First-principles data

r2SCAN+U run on Cu2Sr2TeO6Br2 in P21/c, no. 14 finished: electron occupation of the 4p subshell per bromine atom = 5.7, occupied Br 4p band centre relative to the VBM = -1.33 eV, electron occupation of the 2p subshell per oxygen atom = 5.1, occupied O 2p band centre relative to the VBM = -2.75 eV
r2SCAN+U run on BaFeRuO6 in P312 finished: electron occupation of the 5p subshell per barium atom = 5.9, mean energy of the filled barium 5p states measured from the Fermi level = -11.16 eV, electron occupation of the 3d subshell per iron atom = 5.6, mean energy of the filled iron 3d states measured from the Fermi level = -5.70 eV, electron occupation of the 4d subshell per ruthenium atom = 5.3, mean energy of the filled ruthenium 4d states measured from the Fermi level = -5.53 eV
r²SCAN run on lanthanum nickel palladium nitride (La2NiPdN) in P4/mmm, no. 123 finished: electron occupation of the 5d subshell per lanthanum atom = 1.9, mean energy of the filled lanthanum 5d states measured from the Fermi level = -2.57 eV, electron occupation of the 4f subshell per lanthanum atom = 0.2, mean energy of the filled lanthanum 4f states measured from the Fermi level = -2.34 eV, electron occupation of the 3d subshell per nickel atom = 8.6, mean energy of the filled nickel 3d states measured from the Fermi level = -2.18 eV
r²SCAN run on Ti10Ge3Sb3 in P-62m finished: electron occupation of the 3d subshell per titanium atom = 3.0, mean energy of the filled titanium 3d states measured from the Fermi level = -1.63 eV, electron occupation of the 4s subshell per germanium atom = 1.4, mean energy of the filled germanium 4s states measured from the Fermi level = -9.13 eV, electron occupation of the 4p subshell per germanium atom = 3.3, mean energy of the filled germanium 4p states measured from the Fermi level = -3.18 eV
r²SCAN run on Na3SrO8 in Fmmm, no. 69 finished: electron occupation of the 2p subshell per oxygen atom = 4.4, mean energy of the filled oxygen 2p states measured from the Fermi level = -4.22 eV
r²SCAN run on Sr-Mg-Ga compound Sr5Mg4Ga4 in I4/m, no. 87 finished: electron occupation of the 4s subshell per gallium atom = 1.7, mean energy of the filled gallium 4s states measured from the Fermi level = -5.80 eV, electron occupation of the 4p subshell per gallium atom = 3.5, mean energy of the filled gallium 4p states measured from the Fermi level = -1.25 eV
r2SCAN+rVV10 run on thallium thorium bromide (TlThBr5) in Immm, no. 71 finished: electron occupation of the 6s subshell per thallium atom = 2.0, occupied Tl 6s band centre relative to the VBM = -3.28 eV, electron occupation of the 6p subshell per thallium atom = 0.7, electron occupation of the 6d subshell per thorium atom = 2.1, electron occupation of the 5f subshell per thorium atom = 0.6, occupied Th 5f band centre relative to the VBM = -1.10 eV
r2SCAN+rVV10 run on WMo3Te2Se6 in P3m1 finished: electron occupation of the 5p subshell per tellurium atom = 4.0, occupied Te 5p band centre relative to the VBM = -3.26 eV, electron occupation of the 4p subshell per selenium atom = 4.2, occupied Se 4p band centre relative to the VBM = -3.87 eV
r²SCAN run on Ca-Ga compound CaGa5 in Immm, no. 71 finished: electron occupation of the 4s subshell per gallium atom = 1.2, mean energy of the filled gallium 4s states measured from the Fermi level = -6.03 eV, electron occupation of the 4p subshell per gallium atom = 2.1, mean energy of the filled gallium 4p states measured from the Fermi level = -3.59 eV
r2SCAN+rVV10 run on La2AgBi4 in P-4m2 finished: electron occupation of the 5d subshell per lanthanum atom = 2.1, electron occupation of the 4f subshell per lanthanum atom = 0.2, mean energy of the filled lanthanum 4f states measured from the Fermi level = -1.10 eV, electron occupation of the 4d subshell per silver atom = 9.7, mean energy of the filled silver 4d states measured from the Fermi level = -5.08 eV, electron occupation of the 6s subshell per bismuth atom = 1.7
r²SCAN run on La4RhPt3 in Pmm2 finished: electron occupation of the 5d subshell per platinum atom = 8.9, mean energy of the filled platinum 5d states measured from the Fermi level = -3.43 eV
r²SCAN run on Cu-In-Ga compound CuInGa in P4/nmm, no. 129 finished: electron occupation of the 3d subshell per copper atom = 9.7, mean energy of the filled copper 3d states measured from the Fermi level = -3.73 eV, electron occupation of the 5s subshell per indium atom = 1.1, mean energy of the filled indium 5s states measured from the Fermi level = -5.84 eV, electron occupation of the 5p subshell per indium atom = 2.1, mean energy of the filled indium 5p states measured from the Fermi level = -3.70 eV
r²SCAN run on MgVO5As in P212121, no. 19 finished: electron occupation of the 2p subshell per oxygen atom = 5.1, occupied O 2p band centre relative to the VBM = -5.23 eV
r²SCAN run on La4Zn7Ge6 in C2/m finished: electron occupation of the 4s subshell per germanium atom = 1.5, mean energy of the filled germanium 4s states measured from the Fermi level = -8.68 eV, electron occupation of the 4p subshell per germanium atom = 3.5, mean energy of the filled germanium 4p states measured from the Fermi level = -2.66 eV
r2SCAN+rVV10 run on La3N2I3 in Cmcm finished: electron occupation of the 5d subshell per lanthanum atom = 1.6, occupied La 5d band centre relative to the VBM = -1.91 eV, electron occupation of the 4f subshell per lanthanum atom = 0.2, occupied La 4f band centre relative to the VBM = -0.90 eV, electron occupation of the 2p subshell per nitrogen atom = 3.9, occupied N 2p band centre relative to the VBM = -0.84 eV
r²SCAN run on Sc-Mg-Au-Ga compound ScMgAu2Ga2 in P-3m1, no. 164 finished: electron occupation of the 3d subshell per scandium atom = 2.0, mean energy of the filled scandium 3d states measured from the Fermi level = -2.29 eV, electron occupation of the 5d subshell per gold atom = 9.6, mean energy of the filled gold 5d states measured from the Fermi level = -5.39 eV, electron occupation of the 4s subshell per gallium atom = 1.4, mean energy of the filled gallium 4s states measured from the Fermi level = -6.85 eV
r²SCAN run on Er-Mn compound ErMn2 in P63/mmc, no. 194 finished: electron occupation of the 5d subshell per erbium atom = 2.4, mean energy of the filled erbium 5d states measured from the Fermi level = -1.71 eV, electron occupation of the 3d subshell per manganese atom = 5.5, mean energy of the filled manganese 3d states measured from the Fermi level = -3.23 eV
r²SCAN run on Ag5Ge2O6 in P-31m, no. 162 finished: electron occupation of the 4d subshell per silver atom = 9.8, mean energy of the filled silver 4d states measured from the Fermi level = -4.20 eV, electron occupation of the 4s subshell per germanium atom = 0.7, mean energy of the filled germanium 4s states measured from the Fermi level = -9.26 eV, electron occupation of the 4p subshell per germanium atom = 1.0, mean energy of the filled germanium 4p states measured from the Fermi level = -6.17 eV
r2SCAN+rVV10 run on SrMgSbI in R-3m finished: electron occupation of the 5s subshell per antimony atom = 1.8, occupied Sb 5s band centre relative to the VBM = -8.49 eV, electron occupation of the 5p subshell per antimony atom = 5.0, occupied Sb 5p band centre relative to the VBM = -1.53 eV, electron occupation of the 5p subshell per iodine atom = 5.7, occupied I 5p band centre relative to the VBM = -2.52 eV
r²SCAN run on Y2Rh3In in P-3m1 finished: electron occupation of the 4d subshell per yttrium atom = 2.0, mean energy of the filled yttrium 4d states measured from the Fermi level = -2.81 eV, electron occupation of the 4d subshell per rhodium atom = 8.4, mean energy of the filled rhodium 4d states measured from the Fermi level = -2.55 eV, electron occupation of the 5s subshell per indium atom = 1.1, mean energy of the filled indium 5s states measured from the Fermi level = -6.45 eV
r²SCAN run on calcium zinc gallium germanide (CaZn2GaGe) in Imm2, no. 44 finished: electron occupation of the 4s subshell per germanium atom = 1.5, mean energy of the filled germanium 4s states measured from the Fermi level = -9.01 eV, electron occupation of the 4p subshell per germanium atom = 3.7, mean energy of the filled germanium 4p states measured from the Fermi level = -3.23 eV
r²SCAN run on CaPb2UO6 in P21/c finished: electron occupation of the 5f subshell per uranium atom = 2.5, occupied U 5f band centre relative to the VBM = -1.98 eV, electron occupation of the 2p subshell per oxygen atom = 4.8, occupied O 2p band centre relative to the VBM = -2.20 eV
r²SCAN run on Ba-Al-Sn compound Ba5Al5Sn in P-6m2, no. 187 finished: electron occupation of the 5p subshell per tin atom = 4.2, mean energy of the filled tin 5p states measured from the Fermi level = -0.87 eV
r2SCAN+rVV10 run on Cs5Se2I in I4/mcm, no. 140 finished: electron occupation of the 5p subshell per cesium atom = 6.0, occupied Cs 5p band centre relative to the VBM = -8.71 eV, electron occupation of the 4p subshell per selenium atom = 5.4, occupied Se 4p band centre relative to the VBM = -0.38 eV, electron occupation of the 5p subshell per iodine atom = 5.7, occupied I 5p band centre relative to the VBM = -2.67 eV
r2SCAN+rVV10 run on La6SeCl8 in R-3, no. 148 finished: electron occupation of the 5d subshell per lanthanum atom = 2.0, mean energy of the filled lanthanum 5d states measured from the Fermi level = -3.17 eV, electron occupation of the 4f subshell per lanthanum atom = 0.2, mean energy of the filled lanthanum 4f states measured from the Fermi level = -2.24 eV, electron occupation of the 4p subshell per selenium atom = 4.3, mean energy of the filled selenium 4p states measured from the Fermi level = -4.64 eV
r²SCAN run on Ba-La-Al compound Ba3LaAl8 in R3m, no. 160 finished: electron occupation of the 5p subshell per barium atom = 5.9, mean energy of the filled barium 5p states measured from the Fermi level = -13.55 eV, electron occupation of the 5d subshell per lanthanum atom = 2.4, mean energy of the filled lanthanum 5d states measured from the Fermi level = -1.98 eV, electron occupation of the 4f subshell per lanthanum atom = 0.2, mean energy of the filled lanthanum 4f states measured from the Fermi level = -1.20 eV
r²SCAN run on tantalum niobium silicide (TaNb2Si6) in C222, no. 21 finished: electron occupation of the 5d subshell per tantalum atom = 4.4, mean energy of the filled tantalum 5d states measured from the Fermi level = -3.03 eV, electron occupation of the 4d subshell per niobium atom = 4.6, mean energy of the filled niobium 4d states measured from the Fermi level = -2.96 eV, electron occupation of the 3p subshell per silicon atom = 2.7, mean energy of the filled silicon 3p states measured from the Fermi level = -4.35 eV
r²SCAN run on full-Heusler AlTaFe2 finished: electron occupation of the 3d subshell per iron atom = 7.0, occupied Fe 3d band centre relative to the VBM = -1.68 eV, electron occupation of the 5d subshell per tantalum atom = 4.0, occupied Ta 5d band centre relative to the VBM = -2.95 eV, electron occupation of the 3p subshell per aluminum atom = 2.5, occupied Al 3p band centre relative to the VBM = -3.45 eV
r²SCAN run on ZnCdSeS in R3m, no. 160 finished: electron occupation of the 4d subshell per cadmium atom = 10, occupied Cd 4d band centre relative to the VBM = -8.08 eV, electron occupation of the 3d subshell per zinc atom = 10, occupied Zn 3d band centre relative to the VBM = -6.67 eV, electron occupation of the 4p subshell per selenium atom = 5.2, occupied Se 4p band centre relative to the VBM = -2.21 eV
r²SCAN run on niobium vanadium zinc carbide (Nb4V2Zn3C3) in C2/c, no. 15 finished: electron occupation of the 2p subshell per carbon atom = 3.2, mean energy of the filled carbon 2p states measured from the Fermi level = -4.52 eV
r²SCAN run on Li2Sb(CO3)(PO4) in P21/m finished: electron occupation of the 5s subshell per antimony atom = 1.6, occupied Sb 5s band centre relative to the VBM = -6.20 eV, electron occupation of the 5p subshell per antimony atom = 1.5, occupied Sb 5p band centre relative to the VBM = -4.14 eV, electron occupation of the 2p subshell per carbon atom = 1.4, occupied C 2p band centre relative to the VBM = -6.47 eV
r²SCAN run on barium aluminum borate difluoride in P-62c, no. 190 finished: electron occupation of the 5p subshell per barium atom = 5.9, occupied Ba 5p band centre relative to the VBM = -9.63 eV, electron occupation of the 3p subshell per aluminum atom = 0.6, occupied Al 3p band centre relative to the VBM = -3.99 eV, electron occupation of the 2p subshell per boron atom = 1.1, occupied B 2p band centre relative to the VBM = -3.75 eV